Na6STeCl2 [C2] by DFT-PBE => mean electron effective mass 0.31 m_e
ordered Ga2Se1.5Te1.5, nanosheet, on the lattice of Sb4Se3Te3 by revTPSS (remark: doubtful: a control may not isolate what it is meant to, or may not be quite as described) => mean electron effective mass 0.18 m_e
ordered WS0.25Se1.75 [P3m1] by DFT (LDA) => mean electron effective mass 0.54 m_e
GeSi5 [Imm2] by DFT-PBEsol (remark: doubtful) => mean electron effective mass 0.27 m_e
Cu2GaAlO4 [Pnnm], -1.5% biaxial strain in the (001) plane by DFT-PBEsol => mean electron effective mass 0.59 m_e
Hf2ZrTiO8 [Cm] by DFT (r2SCAN) => mean electron effective mass 1.18 m_e
GaTe, sheet, -2% biaxial strain in its plane by DFT-PBEsol => mean electron effective mass 0.27 m_e
LuVN2F2 [P-4m2] by DFT-PBE (remark: doubtful) => mean electron effective mass 1.43 m_e
AlInGa2O6 [R3] by DFT-PBEsol => mean electron effective mass 0.25 m_e
Na2MnCl4 [Pbam], -3% uniaxial strain along [001] by DFT-PBE (remark: doubtful) => mean electron effective mass 2.70 m_e
omeiite (OsAs2), +1.5% biaxial strain in the (010) plane by DFT (r2SCAN) (remark: doubtful) => mean electron effective mass 0.32 m_e
GeC7 [P-43m], +1% biaxial strain in the (001) plane by GFN1-xTB (tight binding) => mean electron effective mass 0.59 m_e